Computed values

Compound, Space group, Case, Functional, Remark, Result
RuAl, Pm-3m, "(401) surface, unreconstructed, vicinal to Al-ended (100), lowest-energy edge termination in PBEsol at midway chemical potentials, whose least coordinated atom is Al with 6 neighbours, with 0.5 more Al atoms per period than the crystal and its terraces would have", LDA on rescaled PBEsol geometries, not checked against measurements, surface energy γ (chemical potentials midway between the pure elements' limits) 1.77 J m⁻²
polar orthorhombic (Pca21) HfO2 with Ba on 3.12% of the cation sites and compensating vacancies on 1.56% of the O sites, -, "(001) film at -3% biaxial strain, one quasi-random Hf31BaO63 cell, single domain, axis 1 the long one and 3 along the polarization as counted from fluorite", LDA, not checked against measurements; functionals disagree widely, "substrate-clamped piezoelectric constant d33,f in the out-of-plane direction -1.94 pm/V"